Crystal	Space group	Functional	Hydrostatic charge constant (d_h) [pC/N]	Lowest principal piezoelectric d coefficient (E ∥ polar axis) [pC/N]	Maximum shear piezoelectric coefficient [pC/N]	Maximum thickness-shear electromechanical coupling coefficient k² [%]
orthorhombic BaZnGeSe4	Ama2, No. 40	DFT-r2SCAN	2.8	0.1	7.7	0.9
rhombohedral Li2ZrTeO6	R3, No. 146	DFT-r2SCAN	5.4	-0.8	3.9	0.9